Relaxed structures from a DFT study of Mo(NH)F3 adsorbed on Mo/N-terminated β-Mo2N(001)

They can include metastable forms and reference structures, such as a clean host or a free molecule. Learned potentials proposed many of the starting structures, and made any amorphous part.

A slab (F3HMo73N37), relaxed in rev-vdW-DF2 with the first 72 atoms held:
114
Lattice="12.0037 0 0 -3.0009 9.0027 0 0 0 27.5" pbc="T T F"
Mo 1.511 1.5 6
Mo 7.512 1.5 6
Mo -1.49 4.501 6
Mo 4.511 4.501 6
Mo 1.51 7.502 6
Mo 7.512 7.502 6
N 0.01 0 6.094
N 6.012 0 6.094
N 3.011 3.001 6.094
N 9.013 3.001 6.094
N 0.01 6.002 6.094
N 6.012 6.002 6.094
Mo 4.511 1.5 6.189
Mo 10.513 1.5 6.189
Mo 1.511 4.501 6.189
Mo 7.512 4.501 6.189
Mo -1.49 7.502 6.189
Mo 4.511 7.502 6.189
Mo 3.011 0 7.997
Mo 9.013 0 7.997
Mo 0.01 3.001 7.997
Mo 6.012 3.001 7.997
Mo 3.011 6.002 7.997
Mo 9.013 6.002 7.997
N 1.511 1.5 8.091
N 7.512 1.5 8.091
N -1.49 4.501 8.091
N 4.511 4.501 8.091
N 1.51 7.502 8.091
N 7.512 7.502 8.091
Mo 0.01 0 8.185
Mo 6.012 0 8.185
Mo 3.011 3.001 8.185
Mo 9.013 3.001 8.185
Mo 0.01 6.002 8.185
Mo 6.012 6.002 8.185
Mo 4.511 1.5 9.993
Mo 10.513 1.5 9.993
Mo 1.511 4.501 9.993
Mo 7.512 4.501 9.993
Mo -1.49 7.502 9.993
Mo 4.511 7.502 9.993
N 3.011 0 10.088
N 9.013 0 10.088
N 0.01 3.001 10.088
N 6.012 3.001 10.088
N 3.011 6.002 10.088
N 9.013 6.002 10.088
Mo 1.511 1.5 10.182
Mo 7.512 1.5 10.182
Mo -1.49 4.501 10.182
Mo 4.511 4.501 10.182
Mo 1.51 7.502 10.182
Mo 7.512 7.502 10.182
Mo 0.01 0 11.99
Mo 6.012 0 11.99
Mo 3.011 3.001 11.99
Mo 9.013 3.001 11.99
Mo 0.01 6.002 11.99
Mo 6.012 6.002 11.99
N 4.511 1.5 12.084
N 10.513 1.5 12.084
N 1.511 4.501 12.084
N 7.512 4.501 12.084
N -1.49 7.502 12.084
N 4.511 7.502 12.084
Mo 3.011 0 12.178
Mo 9.013 0 12.178
Mo 0.01 3.001 12.178
Mo 6.012 3.001 12.178
Mo 3.011 6.002 12.178
Mo 9.013 6.002 12.178
N 3.006 3.008 14.041
N 6.025 5.987 14.049
N 3.018 9.002 14.042
N 0.013 0.004 14.056
Mo 7.514 1.474 14.128
N 9.017 2.998 14.052
Mo 4.487 4.497 14.128
N 0.001 6.02 14.052
Mo 1.529 1.511 14.153
Mo -1.497 4.505 14.156
Mo 7.557 4.535 14.245
Mo 1.516 7.529 14.151
Mo 4.513 7.478 14.247
Mo 7.524 7.494 14.154
Mo 4.497 1.488 14.252
Mo 10.511 1.496 14.26
Mo 1.508 4.526 14.251
Mo -1.517 7.485 14.258
Mo 0.002 2.993 15.97
Mo 9.041 3.018 16.045
Mo -0.004 5.959 16.041
Mo 3.009 6.011 15.964
Mo 6.026 6.033 16.037
Mo 9.012 5.995 15.974
Mo 6.024 9.001 15.971
Mo 8.969 8.984 16.048
Mo 3.024 0.024 16.074
Mo 5.94 0.047 16.111
Mo 3.068 2.943 16.11
Mo 6.005 2.988 16.1
N 7.583 1.463 16.239
N 4.491 4.568 16.246
N 1.445 1.506 16.263
N 1.492 7.45 16.268
N -1.498 4.503 16.356
N 7.523 7.483 16.356
Mo 4.575 1.564 17.998
N 5.891 2.869 18.135
F 5.87 0.016 18.224
F 3.117 0.117 18.204
F 3.037 2.869 18.221
H 6.402 3.366 18.872
